Within optB88-vdW, an indium atom occupying a gold lattice site (InAu) in AuHf4Ir in P4/mmm (with 25% indium) is found to have a density of states N(E) averaged over approximately E_F ± 0.4 eV of 0.610 states/eV per atom.
Ru2NiAg in Cmmm was studied in r2SCAN, where its density of states N(E) averaged over approximately E_F ± 0.4 eV equals 1.350 states/eV per atom.
AuCa2Ga4Pd3 in P-4m2 was studied in r2SCAN+SOC, where its density of states N(E) averaged over approximately E_F ± 0.4 eV equals 0.493 states/eV per atom.
Within HSE12s, a scandium atom occupying a tantalum lattice site (ScTa) in D022 Pd3Ta in I4/mmm (with 20% scandium) is found to have a density of states N(E) averaged over approximately E_F ± 0.4 eV of 0.289 states/eV per atom.
Within rev-vdW-DF2, a neutral Ta-on-Ti antisite in Sr3TaTi2O9 in P-3m1 (45-atom cell) is found to have a density of states N(E) averaged over approximately E_F ± 0.4 eV of 0.206 states/eV per atom.
As substituting for Ge (7-fold site) in Y2PtAl6Ge4 in R-3m (1 in 16) was studied in r2SCAN, where its density of states N(E) averaged over approximately E_F ± 0.4 eV equals 0.239 states/eV per atom.
Within r2SCAN+SOC, rock salt NZr is found to have a density of states N(E) averaged over approximately E_F ± 0.4 eV of 0.308 states/eV per atom.
Within r2SCAN, a neutral Ag vacancy (site 3 of 6) in Ag15In4Bi in P4/mmm (40-atom cell) is found to have a density of states N(E) averaged over approximately E_F ± 0.4 eV of 0.306 states/eV per atom.
A neutral carbon-site vacancy (VC) (site 2 of 3) in C5NbSi4 in I-4m2 (periodic cell with 50 atoms) was studied in r2SCAN+rVV10 (remark: doubtful: the cells may differ in a second way, such as a distortion that only some of them made, so their differences needn't come from the stated change), where its density of states N(E) averaged over approximately E_F ± 0.4 eV equals 0.274 states/eV per atom.
Within r2SCAN, Co4PtNi8 in C2/m is found to have a density of states N(E) averaged over approximately E_F ± 0.4 eV of 1.010 states/eV per atom, a degree of spin polarisation around E_F of -72.14 % and a largest local spin magnetic moment μ_spin of 2.022 μ_B.
A tin atom occupying an antimony lattice site (SnSb) (4-fold site) in IrLa2Ni4Sb3 in P-4m2 (with 16.7% tin) was studied in HSE06, where its density of states N(E) averaged over approximately E_F ± 0.4 eV equals 0.627 states/eV per atom.
Within r2SCAN+D3(BJ), S8Sn2TaTi in P2/m is found to have a density of states N(E) averaged over approximately E_F ± 0.4 eV of 0.227 states/eV per atom.